DFT results

Calculations on trifluoroacetylacetone (enol) adsorbed on bare W(110) (not dissociated, surface concentration 0.88E14 cm-2) with rev-vdW-DF2 yield a shortest bond from adsorbate O to surface W of 2.02 Å.